DFT results

formula  symmetry  case  method  remark  result
BeSe (beryllium selenide)  F-43m  (111) face, 20.9 Å slab with stepped termination, surface cell a = 7.31 Å, b = 7.31 Å, γ = 60°, one of its two surfaces, Se site at depth 0.08 Å from the outermost atom  DFT (r2SCAN)  may depend on the slab's thickness  Bader charge -1.59 e; shortest Se-Be distance 2.107 Å
Bi (elemental bismuth)  R-3m  (11-20) face, A7 structure, 15.9 Å slab, with a stepped cut in a cell of 7.85 × 8.69 Å at 108°, for the Bi atom 1.71 Å below the outermost atom  DFT (r2SCAN)  may depend on the slab's thickness  Bader charge -0.02 e; shortest Bi-Bi distance 3.016 Å